At the an independent-particle absorption spectrum (r2SCAN, shifted to HSE06's gap) level, RhNbO4 in P-1 (gap: HSE06, wavelength: 589, thickness: 500) shows a calculated optical absorption edge minus bandgap of 0.15 eV, a polarization-dependent absorption edge shift of 0.11 eV, an α at λ = 589 nm of 13.43 per μm, a maximum theoretical power conversion efficiency (PCE) of a solar absorber layer 500 nm thick of 24.8 %, a n(589 nm) of 3.34 and a birefringence at 589 nm of 0.334.
According to r2SCAN, Pt2KGe2 in I4/mmm, #139 has a cell volume per atom of 23 A^3/atom.